Simulation summary

- YCo2B2 (I4/mmm): r²SCAN + spin-orbit coupling (remark: not checked against measurements) product ρλ of resistivity and mean free path (constant mean free path, along a) 18.3 ×10⁻¹⁶ Ω m², product ρλ of resistivity and mean free path (constant mean free path, along c) 10.1 ×10⁻¹⁶ Ω m², product ρλ of resistivity and mean free path (constant mean free path, averaged over directions) 14.4 ×10⁻¹⁶ Ω m²
- 1T-HfTe2 (P-3m1), r2SCAN structure: DFT-PBEsol (remark: without dispersion, so weakly bound layers or chains may lie too far apart; it has a gap, or nearly one, in some functional, so may be no metal; the lattice has imaginary phonons at 295 K in one or more functionals) product ρλ of resistivity and mean free path (constant mean free path, along a) 53.3 ×10⁻¹⁶ Ω m², product ρλ of resistivity and mean free path (constant mean free path, along c) 377 ×10⁻¹⁶ Ω m², product ρλ of resistivity and mean free path (constant mean free path, from the conductivity's mean over directions) 74.7 ×10⁻¹⁶ Ω m²
- ZrBe$_2$ (P6/mmm): TASK (remark: not checked against measurements; the lattice has imaginary phonons at 295 K in one or more functionals) product ρλ of resistivity and mean free path (constant mean free path, along a) 12.3 ×10⁻¹⁶ Ω m², product ρλ of resistivity and mean free path (constant mean free path, along c) 6.87 ×10⁻¹⁶ Ω m², product ρλ of resistivity and mean free path (constant mean free path, averaged over directions) 9.75 ×10⁻¹⁶ Ω m²
- L12 NbRu3 (Pm-3m): TASK (remark: not checked against measurements) product ρλ of resistivity and mean free path (constant mean free path) 4.83 ×10⁻¹⁶ Ω m²